Calculated properties

At the RPBE level, P substituting for Ru at the coincidence interface of RuAl(110) with N-terminated TiN(111) (one solute atom per 1.64 nm², matched at 13:21 surface cells, rotated by 11.3°, TiN strained by 1.7% and -1.2%) (remark: not checked against measurements; an idealized interface, with no sites tried inside the TiN) shows a segregation energy from a substitutional site in bulk RuAl (negative if bound) (most stable site) of -1.16 eV.

According to DFT (r2SCAN), Zn substituting for Ru at the Σ3 (111)[11̄0] symmetric tilt grain boundary in RuAl with the CsCl structure (Ru substitutional site, 2.6 Å off the boundary plane, 1 solute/0.62 nm²) (remark: not checked against measurements) has a segregation energy from a substitutional site in bulk RuAl (negative if bound) of 0.17 eV.